Within G0W0 from r2SCAN, ordered BSe₀.₅S₀.₅ (space group #10) is found to have a calculated band gap by G0W0 of 3.12 eV.